Simulation summary

Cu with native oxide, represented by Cu2O(100) bearing 5.6 bridging OH/nm², compared to a-SiO2 bearing 4.1 OH/nm², initial uptake of tetrakis(dimethylamido)molybdenum with no inhibitor, partial pressure of the precursor: 10 Pa; transition-state theory on rev-vdW-DF2//r2SCAN+rVV10 (no better than guessing on published processes) (remark: this method missed its lab check on sticking probabilities; first steps on ideal surfaces, not a film's selectivity; one patch of a glass that a learned potential made; the slab has a lower form; this approach missed its lab check on selectivity; uptake on SiO2 may be too high); orders of magnitude in uptake-rate ratio, oxidized Cu over SiO2, at 150 °C: -2.5; orders of magnitude in uptake-rate ratio, oxidized Cu over SiO2, at 250 °C: -3.4; orders of magnitude in uptake-rate ratio, oxidized Cu over SiO2, at 350 °C: -4.1